Ge2S3 (Pnma) by r2SCAN+rVV10 → shear modulus μ 18 GPa, elastic modulus (E) 46 GPa [measured: Ge2S3 (amorphous): shear modulus 10.46 GPa (glass, listed for glass transition range)]
monoclinic NaAcMnWO6 (Pc) by DFT (r2SCAN) → shear modulus μ 55 GPa, elastic modulus (E) 144 GPa
tetragonal Ni3Ru2Al6 intermetallic (I4/mmm) by DFT (r2SCAN) → shear modulus μ 108 GPa, elastic modulus (E) 271 GPa
Ra2GeO4 (Pnma) by DFT (r2SCAN) → shear modulus μ 23 GPa, elastic modulus (E) 62 GPa
hexagonal indium niobium nitride (In2Nb4N3) (P-6m2) by DFT (r2SCAN) → shear modulus μ 110 GPa, elastic modulus (E) 278 GPa
rhombohedral lanthanum indium nitride (LaInN2) (R-3m) by DFT (r2SCAN) → shear modulus μ 47 GPa, elastic modulus (E) 128 GPa
tetragonal zirconium gallium antimonide (Zr2GaSb3) (P-4m2) by DFT (r2SCAN) → shear modulus μ 67 GPa, elastic modulus (E) 164 GPa
La2HfN3 (P-3m1) by DFT (r2SCAN) → shear modulus μ 97 GPa, elastic modulus (E) 245 GPa
orthorhombic TiNbAl2 intermetallic (Amm2) by DFT (r2SCAN) → shear modulus μ 60 GPa, elastic modulus (E) 157 GPa
orthorhombic antimony trioxide (Pccn) by r2SCAN+rVV10 → shear modulus μ 30 GPa, elastic modulus (E) 69 GPa
monoclinic NaScTi2Se2S4 (C2/m) by r2SCAN+rVV10 → shear modulus μ 22 GPa, elastic modulus (E) 55 GPa
CsCu3Co4Ge2O12 (P321) by r2SCAN+U → shear modulus μ 43 GPa, elastic modulus (E) 112 GPa
monoclinic molybdenum oxytetrafluoride (P2_1/c) by r2SCAN+rVV10 → shear modulus μ 10 GPa, elastic modulus (E) 24 GPa
rhombohedral BiSbSe3 (R3m) by r2SCAN+rVV10 → shear modulus μ 21 GPa, elastic modulus (E) 52 GPa
orthorhombic MnAg5In2 intermetallic (Pmm2) by DFT (r2SCAN) → shear modulus μ 30 GPa, elastic modulus (E) 81 GPa
triclinic vanadium tungsten molybdenum oxide (V2W3MoO17) (P-1) by DFT (r2SCAN) → shear modulus μ 37 GPa, elastic modulus (E) 84 GPa
triclinic cesium niobium molybdenum oxide (Cs8NbMo3O16) (P-1) by r2SCAN+U → shear modulus μ 9 GPa, elastic modulus (E) 24 GPa
triclinic Cs2BaZn4Ga4Sb8O32 (P1) by DFT (r2SCAN) → shear modulus μ 45 GPa, elastic modulus (E) 121 GPa
hexagonal magnesium silicide (Mg15Si) (P-6m2) by DFT (r2SCAN) → shear modulus μ 18 GPa, elastic modulus (E) 47 GPa
NaCl-type thorium mononitride by DFT (PBEsol) → shear modulus μ 91 GPa, elastic modulus (E) 237 GPa
monoclinic gallium molybdenum oxide (GaMoO4) (C2/m) by DFT (r2SCAN) → shear modulus μ 43 GPa, elastic modulus (E) 116 GPa
Sr9Pb3Ir8O36 (R3) by DFT (r2SCAN) → shear modulus μ 18 GPa, elastic modulus (E) 46 GPa
rhombohedral LiMgAl4V6O16 (R-3m) by DFT (r2SCAN) → shear modulus μ 97 GPa, elastic modulus (E) 251 GPa
monoclinic LiCuMgSiS4 (P2_1) by DFT (r2SCAN) → shear modulus μ 25 GPa, elastic modulus (E) 67 GPa
CaAlCrO4 (Pnma) by DFT (r2SCAN) → shear modulus μ 124 GPa, elastic modulus (E) 309 GPa
Li2SrS2 (P-3m1) by r2SCAN+rVV10 → shear modulus μ 34 GPa, elastic modulus (E) 83 GPa
monoclinic Ac5Ni2Pd2In intermetallic (P2/m) by DFT (r2SCAN) → shear modulus μ 18 GPa, elastic modulus (E) 49 GPa
monoclinic indium vanadium chloride (In2V3Cl8) (C2/m) by r2SCAN+rVV10 → shear modulus μ 7 GPa, elastic modulus (E) 19 GPa
rhombohedral ytterbium niobium carbide (Yb6Nb13C18) (R-3) by DFT (LDA) → shear modulus μ 174 GPa, elastic modulus (E) 425 GPa
CaSnTe2 (Fd-3m) by r2SCAN+rVV10 → shear modulus μ 26 GPa, elastic modulus (E) 65 GPa
hexagonal NbPo2 (P6_3/mmc) by r2SCAN+rVV10 → shear modulus μ 18 GPa, elastic modulus (E) 45 GPa
orthorhombic Ti2TaSiB2 (Cmcm) by DFT (r2SCAN) → shear modulus μ 167 GPa, elastic modulus (E) 399 GPa